Simulation summary

compound, space group, system, theory, remark, result
S2TeZn3 (100), #36, -, r2SCAN+rVV10, -, semilocal electron affinity χ = E_vac − EC 3.53 eV; ionisation energy I at the semilocal level 5.93 eV
Ga2MoO6 (001), #136, on: cation, r2SCAN+rVV10, with the H2O split, H2O adsorption energy at a metal or metalloid cation site -1.64 eV; ΔΔE_ads(CO − H2O) at a metal/metalloid ion site 1.03 eV
AlPtSi, #216, -, r²SCAN, -, volume per atom 16.2 Å3/atom
Fe4O5 (130), #63, -, r2SCAN+U, -, anion-site hydrogen adsorption energy ΔE_ads -0.85 eV
BCr3O6, #62, -, r²SCAN, the magnetic order is undecided, magnetic moment 0.00 μB per atom
AgInMg2S4, #31, -, r2SCAN+rVV10, -, G-modulus 17 GPa; elastic modulus 46 GPa
B2Co5P, #140, -, r2SCAN+rVV10, -, G-modulus 85 GPa; elastic modulus 224 GPa
AgCdInSe3, Cm, -, r2SCAN+rVV10, -, E_form -0.56 eV atom⁻¹
O6SnSrTe, #149, start: r²SCAN, G0W0@r2SCAN, -, minimum direct gap from r²SCAN-based G₀W₀ 5.75 eV; direct QP gap minus fundamental QP gap (G_0W_0 from r2SCAN) 0.15 eV
B2Nb2Ru, #128, Co interstitial (Co_i), r²SCAN, with the framework broken, binding energy Eb of one inserted Co atom -4.67 eV
Ba2O4Th, #55, -, r²SCAN, -, magnetic moment 0.00 μB per atom
GaMg16O24Sr7, #42, -, r²SCAN, the magnetic order is undecided, magnetic moment 0.02 μB per atom
AsNbO8Pr2, #119, -, r²SCAN, -, G-modulus 40 GPa; elastic modulus 107 GPa
Ru4Rh5, R-3m, -, r²SCAN, -, E_form 0.00 eV atom⁻¹
HInSnSr (01-11), #156, -, r2SCAN+rVV10, may be polar, surface energy γ 0.79 J m⁻²
AlCdSbSe, #160, -, "r2SCAN+rVV10, without spin-orbit coupling, over all directions", -, electron effective mass 0.14 m0
GaNNb3 (132), #63, -, r²SCAN, -, work function Φ 3.93 eV
C15 Laves phase BaPd2, #227, -, r²SCAN, -, bulk modulus K 82 GPa
PtS2Y4, #63, "neutral vacant Y site (Va_Y), under yttrium-rich conditions", r2SCAN+rVV10, -, E_f 2.38 eV
FeNi2O6Sb, #146, -, r2SCAN+U, -, magnetic moment 0.50 μB per atom
InSr2Zn2, #15, -, r²SCAN, -, E_form -0.37 eV atom⁻¹
Sc4TaN5, P63/mmc, (10-11) surface, r2SCAN+rVV10, -, surface energy γ 2.70 J m⁻²
As4CdIn2Si, #121, -, r2SCAN+rVV10, -, Wulff shape elongation 1; flatness of the equilibrium crystal shape 1.03; proportion of the equilibrium particle surface occupied by the dominant facet type 63 %; area-weighted mean surface energy from the Wulff construction 0.74 J m⁻²; formation energy at a particle size of 5 nm -0.114 eV atom⁻¹; sphericity of the Wulff shape 0.92
Mn3FeGa4, P4/mmm, -, r²SCAN, -, G-modulus 65 GPa; elastic modulus 163 GPa